pair of neutral Co and Zr atoms in vacuum, energetically lowest electronic state obtained by scalar-relativistic r2SCAN → energy gap between the two lowest electronic configurations found at 1 Å 0.39 eV, energy gap between the two lowest electronic configurations found at 1.1 Å 0.35 eV, energy gap between the two lowest electronic configurations found at 1.2 Å 0.25 eV, energy gap between the two lowest electronic configurations found at 1.3 Å 0.10 eV, energy gap between the two lowest electronic configurations found at 1.4 Å 0.07 eV, energy gap between the two lowest electronic configurations found at 1.5 Å 0.13 eV
α-quartz germanium dioxide (space group #152), (V_{O} + H_{i}) complex, charge 0, spin 1/2, about C1 symmetry, nucleus: H with 1 O at 0.98 Å, part of the defect, 3.39 Å from the atom with the most spin by DD-PBE0 on HSE06 geometries (remark: this charge is never the stable one) → ¹H isotropic hyperfine coupling constant -1.40 MHz, T(¹H) (A∥ = A_iso + 2T) -1.66 MHz, net spin within the atom's Voronoi cell 0.003 electrons
amorphous Ga2O3 (a-Ga2O3), Ga atom (bonded to 5 O; to 4 O without the defect; 2.55 Å from the defect) at interstitial H (charge +1; as a hydroxyl; nearest metals Ga at 2.4 Å, Ga at 2.5 Å, Ga at 2.6 Å, Ga at 2.6 Å and Ga at 2.7 Å) by r²SCAN (remark: such values missed their lab check; a learned potential made the glass) → ⁷¹Ga quadrupole coupling constant (C_Q) -21.0 MHz, asymmetry parameter η of the electric field gradient tensor 0.79
amorphous indium gallium zinc oxide with an atomic ratio of In:Ga:Zn = 3:2:1, O atom (bonded to 2 In and 1 Ga; 2.37 Å from the defect) at interstitial H (charge -1; as a hydroxyl; nearest metals Zn at 2.5 Å, Ga at 2.5 Å, In at 2.7 Å, In at 2.8 Å and Ga at 3.0 Å) by r²SCAN (remark: such values missed their lab check; a learned potential made the glass; metals trap two of the electrons, and in HSE06 such forms are almost never as stable as charge +1) → ¹⁷O QCC (C_Q) 5.24 MHz, asymmetry parameter η of the electric field gradient tensor 0.42